First-principles data

Within r2SCAN meta-GGA, an O substitutional on As (OAs) in zinc-blende GaAs (charge +1, atom: As with 4 Ga at 2.39 to 2.48 Å, 4.5 Å from the defect) is found to have a Bader charge of As (ground state) of -0.66 e and a change in the Bader charge of As (from the perfect crystal) of 0.01 e. Within r2SCAN meta-GGA, a vacancy of In next to interstitial H in CuAu-I ordered InGaAs2 (P-4m2) (In and Ga in alternate (001) planes (the real alloy is mostly random), charge -2, atom: As with 2 Ga at 2.44 to 2.45 Å and 1 In at 2.61 Å, 2.3 Å from the defect) is found to have a Bader charge of As (ground state) of -0.54 e and a change in the Bader charge of As (from the perfect crystal) of 0.15 e.